orthorhombic Fe$_5$Ni$_6$Ge (001) (space group Immm) (d$_{slab}$ = 5.2 Å) was studied in HSE06, where its density of states within about 0.2 eV of the Fermi level equals 0.253 states/eV per atom. The (110) surface of vanadium dioxide(R) (d$_{slab}$ = 12.8 Å) was studied in LDA, where its density of states within about 0.2 eV of the Fermi level equals 0.393 states/eV per atom, its spin polarisation near the Fermi level equals 83.89 % and its largest spin moment on one atom equals 1.340 μB. Within r2SCAN+SOC, orthorhombic TaW$_2$Mo (010) (space group Imm2) (d$_{slab}$ = 4.5 Å) is found to have a density of states within about 0.2 eV of the Fermi level of 1.081 states/eV per atom. The (100) surface of Mn4GaAl (space group Cmmm) (7.8 Å film) was studied in r2SCAN (remark: doubtful), where its density of states within about 0.2 eV of the Fermi level equals 0.409 states/eV per atom, its largest spin moment on one atom equals 3.619 μB and its spin polarisation near the Fermi level equals -19.02 %. Within r2SCAN, orthorhombic TiPtSi$_2$ (100) (space group Pmn2$_1$) (d$_{slab}$ = 8.0 Å) is found to have a density of states within about 0.2 eV of the Fermi level of 0.432 states/eV per atom. A (110)-oriented film of Ir$_2$CoGe$_4$ (approximately 10 Å thick, indexed in the ordered unit cell, with Si on the outermost Ge sites) was studied in SG4, where its density of states within about 0.2 eV of the Fermi level equals 0.640 states/eV per atom. monoclinic Mg$_3$PdIn (space group C2/m) was studied in SCAN+rVV10, where its density of states within about 0.2 eV of the Fermi level equals 0.274 states/eV per atom. Within TM, monoclinic Sr$_2$PtI (100) (space group P2$_1$/m) (d$_{slab}$ = 12.3 Å) (remark: doubtful) is found to have a density of states within about 0.2 eV of the Fermi level of 0.397 states/eV per atom.